DFT results

33R-CSi, (0001)-plane biaxial strain: +3%, cell clamped out of plane by PBEsol -> static dielectric constant 11.0 [measured: unstrained CSi (phase not stated, 6-layer polytype): static permittivity 9.7 (given for both 3C and 6H polytypes)]
2H delafossite AgAlO<sub>2</sub> by PBEsol -> static dielectric constant 10.6
BiBr<sub>2</sub>I<sub>4</sub>Na<sub>2</sub>Tl [No. 1] by r2SCAN -> static dielectric constant 12.9
MgO<sub>3</sub>Pt [No. 63] by PBEsol -> static dielectric constant 19.8